| compound | space group | case | method | remark | result |
|---|---|---|---|---|---|
| hexagonal Al$_3$Ir | #194 | freestanding 0.46 nm (10-10) film, 4 atomic layers, symmetric Al termination | RPBE on rescaled r2SCAN geometries | this method missed its lab check on elements' work functions; partly reconstructed from the ideal cut | WF 4.30 eV |
| Pca2₁ Hf$_{0.5}$Zr$_{0.5}$O$_2$:C (3.12% anion-site substitution, 3.12% of O sites vacant for charge compensation) | - | zero stress, one Hf$_{16}$Zr$_{16}$C$_2$O$_{60}$ special quasirandom structure (SQS) | r2SCAN+rVV10 | not checked against measurements | lattice constant a 5.224 Å; lattice parameter b 5.066 Å; c 5.086 Å |
| amorphous In-Ga-Zn oxide (In:Ga:Zn = 1:4:1) | - | O atom (bonded to 3 Ga; 3.55 Å from the defect) at an O vacancy holding one H (charge +1; as H on metal; the missing O was bonded to 2 Ga and 1 Zn; nearest metals Ga at 1.7 Å, Ga at 2.2 Å, Zn at 2.7 Å, Ga at 2.9 Å and Ga at 3.5 Å) | HSE06 on r2SCAN geometries | such values missed their lab check; a learned potential made the glass | ¹⁷O NMR quadrupolar coupling parameter C_Q 6.11 MHz |
| monoclinic ZrO2 | P21/c | Ta on Zr's site next to interstitial H, in its lowest form at each charge | HSE06 | the pair may not be bound; not checked against measurements | Ω$_{rel}$ for q = +2 with E$_F$ at the valence-band maximum -2.6 Å³; defect relaxation volume in charge state +2 at E$_F$ = E$_{CBM}$ -3.7 Å³; linear strain dependence of the formation energy under in-plane biaxial tension on (001), defect charge +2, Fermi level pinned at the valence band edge 81 meV/%; formation energy strain slope, uniaxial tension ∥ [100], q = +2, E$_F$ − E$_{VBM}$ = 0 77 meV/% |
| amorphous SiO2 with 4.1 OH per nm² | - | band of the bend of OH bonded to Si (mixed with the Si-O stretch of OH bonded to Si; the 2nd highest in wavenumber of 3 such; 2 modes per cell), 1.5 nm² cell | r2SCAN+rVV10 | not checked against measurements; one small patch, and a learned potential made the glass | IR intensity per cell with the field normal to the surface 250 km/mol |
| Si vacancy close to the interface between pseudomorphic Si and the underlying Si$_{0.75}$Ge$_{0.25}$(001) | - | 2.1 Å into the Si0.75Ge0.25 from interface 1, at a site bonded to 4 Si, Fermi level at the VBM of Si0.75Ge0.25, against Si | r2SCAN | one site in one model; a nearby site is lower; a lower state of another sort isn't counted; not checked against measurements | formation energy, charge state +2 4.34 eV; formation energy, charge state +1 4.13 eV; formation energy, charge state 0 4.06 eV; formation energy, charge state -1 4.37 eV |
| ZrN(100) + 9.5 O/nm² (adsorbed on the bare surface) | - | removal of one surface atom as Zr(g), 0.84 nm^2 surface supercell | rev-vdW-DF2//r2SCAN+rVV10 | not checked against measurements; a rebuilt layer, which a real surface needn't reach; an upper bound; the slab may be too thin | ΔE$_{rem}$ (minimum over sites found, any ligands supplied by the surface) 11.89 eV |
| vapor-phase oxidative addition (OA) step IrH(CO)$_3$ + CH$_4$ → IrH$_2$(CH$_3$)(CO)$_3$ | - | - | CCSD(T)//ωB97X-D3(BJ) | the same calculation in ωB97M-V missed its lab check on transition metals' reaction enthalpies | heat of reaction ΔH at 298 K -3.8 kJ mol⁻¹ |
| hydroxylated (0001) surface of α-Al$_2$O$_3$ with a bridging OH density of 15.3 nm⁻² | - | surface O atom (bonded to 2 Al, and to Al of the adsorbate; 0.1 Å below the adsorbate-free surface's top heavy atom) beside the adsorbed product of the step O-H* + Al(OiPr)3 → O-Al(OiPr)2* + iPrOH, adsorbed at a surface density of 0.73 × 10¹⁴ per cm² | HSE06 ΔSCF on r2SCAN+rVV10 geometries | its lab check passed, but had no case like this; the product may have lower forms | E$_B$(O 1s) (adsorbate-free surface E$_{vac}$ = 0, calibrated to one experimental line) 533.81 eV; XPS chemical shift of O 1s from the substrate component -0.35 eV |
| H interstitial near the Ge(001) interface with Al$_2$O$_3$ | - | 2.2 Å into the Ge from interface 2, the lower (001) face of Ge against Al2O3, bonded to 1 O at charge +1, bonded to 1 Ge at charge -1 | HSE06 | one site in one model; its depth differs with its charge | spin-only total magnetic moment of the supercell, charge state +1 0.00 μB; d(H–O), shortest bond of the H atom, q = +1 0.971 Å; IAO charge on the hydrogen atom (q = +1) 0.38 e |
| gaseous BMe2I | - | name: iododimethylborane | G0W0@ωB97X-D3(BJ)//ωB97X-D3(BJ) | - | IE of occupied level 7, numbered from the top with degenerate levels merged 15.0 eV; IE of occupied level 8, numbered from the top with degenerate levels merged 15.6 eV |
| cubic boron nitride (BN) | #216 | C–vacancy complex (C$_\text{B}$–V$_\text{N}$), charge +1, spin 1/2, about C3v symmetry, nucleus: B with 4 N at 1.56 to 1.57 Å, 5.25 Å from the atom with the most spin, mean of 3 alike | HSE06 | in a test radical the isotropic part was over 25% off the all-electron value | smallest-magnitude ¹¹B A-tensor principal component 2.20 MHz; ¹¹B principal hyperfine component A$_2$ (intermediate in magnitude) 2.23 MHz; ¹¹B principal hyperfine component A$_{zz}$ (largest in magnitude) 3.81 MHz; core contribution to A$_{iso}$(¹¹B) -0.32 MHz |
| O-deficient, La-doped monoclinic Hf$_{0.25}$Zr$_{0.75}$O$_2$ (P21/c), 12.5% of cation sites holding La and 3.12% of O sites empty for charge neutrality | - | zero stress, one Zr$_{21}$Hf$_7$La$_4$O$_{62}$ special quasirandom structure (SQS) | r2SCAN | not checked against measurements | short lattice constant of the pseudocubic cell 5.223 Å; intermediate-length cell edge in the pseudocubic setting 5.266 Å; longest pseudocubic lattice parameter 5.375 Å |
| amorphous ternary oxide containing gallium and zinc in a mole ratio of 1 to 2 | - | O atom (bonded to 4 Zn at 1.94 to 2.05 Å), pristine structure from quench run 7 | r2SCAN with semicore states | such values missed their lab check; a learned potential made the glass; the sign means little, as η is near 1 | ¹⁷O NMR quadrupolar coupling parameter C_Q -2.97 MHz |
| hydrogen-passivated Si(100)-2×1 surface with one H bonded to each dimer Si atom | - | reaction Si-H* + Ti(NMe2)4 → Si-NMe2* + TiH(NMe2)3 (ligand's swap with surface hydrogen), slab area 1.18 nm² per cell | r2SCAN+rVV10 | its k-points omit Γ, so the gap may be too wide | computed band gap of the thin slab before the reaction step (surface states included) 1.69 eV; computed final-state band gap E$_g$ of the thin slab (with surface states, without any gas-phase product) 1.60 eV |
| protolytic elimination of HF from TiHF$_3$ + H$_2$ to form TiH$_2$F$_2$ in the gas phase | - | - | collision-limit rate theory on PW6B95-D3(BJ)//ωB97X-D3(BJ) | the same calculation in ωB97M-V missed its lab check on rates; no saddle was found, and the real rate may be far lower | log10 of an upper bound on the high-pressure-limit rate coefficient in cm³ molecule⁻¹ s⁻¹ at 100 °C -36.9; log10 of an upper bound on the high-pressure-limit rate coefficient in cm³ molecule⁻¹ s⁻¹ at 200 °C -30.7; log10 of an upper bound on the high-pressure-limit rate coefficient in cm³ molecule⁻¹ s⁻¹ at 300 °C -26.7; log10 of an upper bound on the high-pressure-limit rate coefficient in cm³ molecule⁻¹ s⁻¹ at 400 °C -23.9 |